Computed values

Formula	Symmetry	Case	Method	Remark	Result
Al₀.₆₇Sc₀.₃₃N in the flat-layer P6_3/mmc-type hexagonal structure (planarity imposed), with Mg on 8.33% and Ti on 8.33% of cation sites	-	σ = 0, single SQS configuration, Al₂₄Sc₁₆Ti₄Mg₄N₄₈	HSE06 on r²SCAN+rVV10 geometries	this method missed its lab check	calculated energy band gap (counting any defect levels) 1.9 eV
In1 P1 Pd5	P4/mmm	r²SCAN geometry	PBEsol + Boltzmann transport with a constant relaxation time	the same calculation in r2SCAN missed its lab check on Hall coefficients for a constant mean free path; a component's sign depends on the scattering that is assumed	295 K ordinary Hall coeff. (low field, B along a, − for electrons, + for holes) 2.50 ×10⁻¹⁰ m³/C; low-field ordinary RH (295 K, H ∥ c) 4.93 ×10⁻¹⁰ m³/C; ordinary RH at 295 K (low-field limit, directional average, negative if electron-like) 3.31 ×10⁻¹⁰ m³/C
Ru (0001), bare	-	dicarbonyl(cyclopentadienyl)cobalt adsorbed on a full inhibitor layer of (dimethylamino)trimethylsilane (bound by SiMe3(NMe2) → SiC5H14N* + ½ H2; 1.9 per nm²), supercell area 1.57 nm², p_gas = 10 Pa	transition-state theory on optB88-vdW//r²SCAN+rVV10	not checked against measurements; it binds more strongly between the inhibitors; with estimated vibrations	lg θeq for molecular adsorption at 250 °C, with no reactions considered -9.2
Hf(NMe2)4 adsorbed on bare monoclinic WO3(001)	-	adsorbed without dissociation, 0.92/nm²	r²SCAN+rVV10	the gap nearly closes, so it's sensitive to the cell and method	nonlocal correlation contribution to the adsorption energy (dispersion) -1.25 eV
a-InGaZnO₄	-	In atom (with a share of the trapped electrons; neighbours O at 2.07, 2.18 and 2.38 Å; nearest metal Ga at 2.81 Å; 4.03 Å from the defect) at an O vacancy holding one H (charge -1; as H on metal; the missing O was bonded to 3 In and 1 Zn; nearest metals In at 2.1 Å, Zn at 2.3 Å, In at 2.5 Å, In at 2.8 Å and Ga at 3.0 Å)	HSE06 ΔSCF on r²SCAN geometries	not checked against measurements; a learned potential made the glass; it may ionize in a larger cell; metals trap two of the electrons, and in HSE06 such forms are almost never as stable as charge +1; includes a lasting rearrangement of the glass; without the cell's charged background, about 0.2 eV higher per unit of positive charge	In 3d core-level shift (CLS) from the mean In binding energy in the pristine film -0.53 eV
Al(CH3)Cp adsorbed on Al-terminated θ-CuAl2(001)	-	-	RPBE//rev-vdW-DF2	the same calculation in rev-vdW-DF2 missed its lab check; a bond is so stretched that an adsorbate may be little more than its pieces	formation energy relative to Al(s), CH₄(g) and H₂(g) 7.22 eV
cobalt monosilicide	P2₁3	free-standing 0.66 nm thick (100) film, thickness 12 atomic layers, each face terminated by Co and Si and cut 0.87 Å above the subsurface Co/Si layer, ordered F adatoms on the top face only, areal density 5.2 nm⁻²	RPBE on rescaled r²SCAN geometries	this method missed its lab check on elements' work functions	average work function of the top and bottom surfaces 5.18 eV
amorphous In-Ga oxide (In:Ga = 1:1)	-	O atom (bonded to 3 In; 3.31 Å from the defect) at interstitial H (charge +1; as a hydroxyl; nearest metals Ga at 2.4 Å, In at 2.7 Å, Ga at 2.8 Å, In at 2.9 Å and In at 3.1 Å)	DFT (r2SCAN)	not checked against measurements; a learned potential made the glass; includes a lasting rearrangement of the glass; without the cell's charged background, about 0.2 eV higher per unit of positive charge; with the core hole its sign may differ	O 1s BE shift (initial state only) vs. mean O BE of the defect-free film -0.23 eV; initial-state O 1s core-level binding energy shift relative to the same atom in the defect-free structure 0.03 eV